NbTiMo4 (Cmm2) by SevenNet-l3i5 (machine-learned potential) → shear modulus (Hill average) 38.52 GPa, Young's modulus (Hill average) 109.0 GPa, Poisson's ratio (Hill average) 0.414, longitudinal speed of sound in a polycrystal 5.423 km/s, transverse speed of sound in a polycrystal 2.074 km/s, elastic Debye temperature 276.7 K
I8BrCl3 (P1) by HSE06+D3(BJ) → shear modulus (Hill average) 4.27 GPa, Young's modulus (Hill average) 11.10 GPa, highest zone-centre vibration of the computed cell 341.9 cm⁻¹, energy of mixing from I2Br and I2Cl in the P1 structure 4.065 meV/atom, Poisson's ratio (Hill average) 0.300
Ta4CN (C2/m) by PET-OMat-S (machine-learned potential) → shear modulus (Hill average) 110.9 GPa, Young's modulus (Hill average) 289.8 GPa, Poisson's ratio (Hill average) 0.306, longitudinal speed of sound in a polycrystal 5.127 km/s, transverse speed of sound in a polycrystal 2.708 km/s, elastic Debye temperature 376.5 K
NbMo3CN3 (P3m1) by SevenNet-l3i5 (machine-learned potential) → shear modulus (Hill average) 117.4 GPa, Young's modulus (Hill average) 316.1 GPa, elastic constant C11 490.7 GPa, elastic constant C12 272.9 GPa, elastic constant C13 216.6 GPa, elastic constant C33 720.4 GPa